Calculated properties

| compound | system | theory | remark | ¹⁷O quadrupolar coupling constant C_Q [MHz] |
|---|---|---|---|---|
| amorphous InGaZnO4 of low density (5.53 g/cm³) | O atom (bonded to 1 In and 2 Ga at 1.85 to 2.13 Å), defect-free, quenched sample 5 | HSE06 on r²SCAN geometries | such values missed their lab check; a learned potential made the glass | 3.60 |